When a Cl dopant on a Ni site in Ni5Al3 (No. 65) (4e Wyckoff site of Ni, a shorter than b) is calculated with r²SCAN (remark: not checked against measurements), the relative formation energy of Cl (most stable site = 0) under extreme Ni-rich conditions, at which a native defect forms at no energy cost is 0.66 eV, the relative formation energy of Cl (most stable site = 0) under extreme Al-rich conditions, at which a native defect forms at no energy cost is 0.00 eV and the relative formation energy of Cl (most stable site = 0) at chemical potentials midway between the two limits is 0.21 eV.

We ran RPBE on Cl substituting for Ti in an off-center position in titanium disilicide (TiSi2) (No. 70) (lattice parameters ordered a < b < c) (remark: not checked against measurements) and found that its relative formation energy of Cl (most stable site = 0) under extreme Ti-rich conditions, at which a native defect forms at no energy cost is 4.76 eV, its relative formation energy of Cl (most stable site = 0) under extreme Si-rich conditions, at which a native defect forms at no energy cost is 0.00 eV and its relative formation energy of Cl (most stable site = 0) at chemical potentials midway between the two limits is 2.24 eV.